{"formula": "low-density non-crystalline InGaZnO4 (mass density 5.53 g/cm³)", "case": "O atom (bonded to 2 In and 1 Ga; 2.99 Å from the defect) at interstitial H (charge -1; as a hydroxyl; nearest metals Zn at 2.3 Å, In at 2.6 Å, Zn at 2.9 Å, In at 2.9 Å and Ga at 2.9 Å)", "xc": "r²SCAN", "remark": "such values missed their lab check; a learned potential made the glass; metals trap two of the electrons, and in HSE06 such forms are almost never as stable as charge +1", "C_Q (e²qQ/h) of ¹⁷O [MHz]": 5.06, "quadrupolar asymmetry parameter ηQ": 0.24}